HSEsol run on (010) In₂GaSb₂As surface in Cm, slab thickness = 9.0 Å finished: computed band gap = 1.34 eV
DFT (PBEsol) run on Li4GeSiS6 in Cm, (010) surface, 11.8 Å film finished: ionization potential = 5.96 eV
DFT-LDA run on LaCu2Sn2 in P4/nmm, (100) surface, 6.8 Å film (remark: doubtful) finished: density of states within about 0.2 eV of the Fermi level = 0.535 states/eV per atom
DFT (PBEsol) run on NiSi, (001) film, about 11 Å thick, with Co for the outermost Ni finished: density of states within about 0.2 eV of the Fermi level = 0.364 states/eV per atom
DFT (PBE) run on Sn₂GeSi₃N₈ in Pm, Sb on the Si site (SbSi) (site 3 of 3), substitution level 1/6 finished: computed widest gap near the Fermi level = 1.029 eV, computed gap between filled and empty levels = 0.000 eV
DFT (PBEsol) run on InAlO3 in C2/m finished: lowest optical phonon at the zone centre (negative if imaginary) = 77.20 cm⁻¹, mean electronic relative permittivity = 3.698, long-wavelength refractive index (mean over directions) = 1.923
PBE+D3(BJ) run on W3VS8 in Pmm2, neutral W interstitial, 24-atom cell, from the pure elements (remark: doubtful: the cells may differ in a second way, such as a distortion that only some of them made, so their differences needn't come from the stated change) finished: formation energy = 1.46 eV
r2SCAN meta-GGA run on In₃As₂Sb in I4̄m2 finished: lattice constant a = 4.433 Å, lattice constant c = 18.74 Å, density = 5.556 g/cm³, mean distance to the nearest neighbour = 2.691 Å, shortest distance between two atoms = 2.668 Å
HSE06@PBE run on Sn3S2Se4 in C2/m, sheet, 1 layer finished: computed smallest direct gap = 1.432 eV
HSE06+D3(BJ) run on MgZnCl4, sheet finished: ionization potential = 8.95 eV
HSE06 hybrid DFT run on bulk Janus 3R-MoSSe, isolated sheet, 4L (remark: doubtful: the step to a band edge, which was taken from another method's bands, may not hold here) finished: computed smallest direct gap = 0.504 eV
PBE+D3(BJ) run on ZnPTe3 in C2/m, sheet, 1 layer finished: formation energy = 0.08 eV/atom
rev-vdW-DF2 run on ScGeBiTe₄ in R3m, isolated sheet, 1-layer slab finished: hole mass (harmonic mean over directions) = 0.410 m_e
revPBE run on HfSiO4 in Cmmm, (010) surface, 9.8 Å film finished: computed smallest direct gap = 1.121 eV
DFT (PBEsol) run on In₄GaSb₂As₃ in Cm finished: density = 5.622 g/cm³, mean distance to the nearest neighbour = 2.607 Å, lattice constant a = 22.63 Å, lattice constant b = 4.382 Å, lattice constant c = 6.171 Å, β of the conventional cell = 105.7 °
DFT-LDA run on tetragonal tin monoxide, isolated sheet, 1-layer slab finished: electron affinity = 2.48 eV [experiment: SnO (P4/nmm): electron affinity 3.8 eV (printed film about 4 nm thick, UPS)]
r2SCAN+D3(BJ) run on Al3PAs2 in I-4m2 finished: hole mass (harmonic mean over directions) = 0.299 m_e
r2SCAN meta-GGA run on Ge₂Si in I4̄m2, Sn on the Ge site (SnGe) (next to 4 Ge), substitution level 1/20 finished: substitution energy = 0.34 eV
HSE03 run on In₆Ga₂Se₅S₃, isolated sheet (remark: doubtful: it includes the strain energy of another functional's geometry) finished: energy of mixing from In8Se5S3 and Ga8Se5S3 as such sheets = 14.35 meV/atom
DFT (PBEsol) run on HfZrN₂ (hafnium zirconium nitride) in P4/mmm, F on the N site (FN) (next to 2 Hf and 4 Zr), doped at 1 in 16, biaxially strained by +1% in the (001) plane finished: substitution energy = 0.63 eV
DFT (PBE) run on 3R-MoSe2 in R3m, sheet, 1 layer finished: ionization potential = 5.27 eV
HSE06@PBE run on thallium arsenic selenide in R3m finished: computed widest gap near the Fermi level = 1.303 eV, computed gap between filled and empty levels = 1.303 eV [experiment: band gap 1.3 eV]
DFT (PBE) run on Rh-Cu-Al compound RhCuAl₄ in I422, Mn on the Cu site (MnCu), substitution level 1/4 (remark: doubtful: it includes the strain energy of another functional's geometry) finished: substitution energy = 0.38 eV
r2SCAN meta-GGA run on TiMn₂ Laves phase finished: density of states within about 0.4 eV of the Fermi level = 1.181 states/eV per atom